Simulation summary

With hybrid DFT (HSE06), we obtain for AuNi3Sn3 in Cm a calculated band gap of 0.0 eV.
Calculations on V<sub>3</sub>Ta<sub>2</sub>Al in P4/mmm with DFT (r2SCAN) yield an elastic constant C33 of 277.1 GPa, an elastic constant C44 of 51.33 GPa, a Poisson's ratio (Hill average) of 0.349, a longitudinal speed of sound in a polycrystal of 5.094 km/s, a transverse speed of sound in a polycrystal of 2.454 km/s and an elastic Debye temperature of 331.3 K.
With DFT (LDA), we obtain for C8O4Te2 in Pca21 a hole mass (harmonic mean over directions) of 1.946 m_e.
With DFT (r2SCAN), we obtain for Rb2Ag2HfTe4 in C2/m (+1% biaxial strain in the (001) plane) a volume of 33 Å³ per atom.
Calculations on SnGe<sub>3</sub>O<sub>8</sub> in C2/m with GW (G0W0@PBE) yield a calculated band gap of 3.2 eV.
With GAM, we obtain for FeMg<sub>5</sub>Cd in Ama2 (remark: not the ground state) a density of states within about 0.4 eV of the Fermi level of 0.720 states/eV per atom, a spin polarisation near the Fermi level of -52.31 % and a largest spin moment on one atom of 2.688 μB.
Calculations on Fr<sub>2</sub>PdH<sub>4</sub> in I4/mmm with DFT (r2SCAN) (remark: doubtful) yield a hole mass (harmonic mean over directions) of 5.340 m_e.
With PET-OMat-S (machine-learned potential), we obtain for PrScSb in I4/mmm a bulk modulus of 63 GPa.
Experiment gives CaH2O2 (P-3m1) a formation enthalpy of -985.2 kJ/mol (portlandite, 298.15 K). With rVV10, we obtain for CaH<sub>2</sub>O<sub>2</sub> in P-3m1 a formation energy of -2.0 eV per atom.
With SCAN+rVV10, we obtain for Hg<sub>2</sub>Ge<sub>2</sub>SeS in P2<sub>1</sub>/m (remark: doubtful: it includes the strain energy of another functional's geometry) an energy relative to the Pmm2 order of -5.343 meV/atom.
With hybrid DFT (HSE06), we obtain for Sn3S in P6322 a calculated band gap of 0.0 eV.
Experimentally, Sc6WO12 (R-3) has a formation enthalpy of -6577.2 kJ/mol. Calculations on Sc<sub>6</sub>WO<sub>12</sub> in R-3 with DFT (r2SCAN) yield a formation energy of -3.6 eV per atom.